{"compound": "bare GaAs(110)", "system": "surface As atom (bonded to 2 Ga and As; 1.0 Å above the adsorbate-free surface's top heavy atom) beside reacted SF6 (split into F3S (with no bond to the surface) and 3 × F (on Ga)), coverage 0.74 per nm²", "method": "r²SCAN ΔSCF on r²SCAN+rVV10 geometries", "remark": "its lab check passed, but had no case like this; other products may be lower", "core-level As 3d5/2 binding-energy shift (relative to the substrate's own line) [eV]": 0.28, "initial-state part of the As 3d5/2 shift (relative to the substrate's own line) [eV]": 0.38, "final-state (screening) part of the As 3d5/2 shift (relative to the substrate's own line) [eV]": -0.10}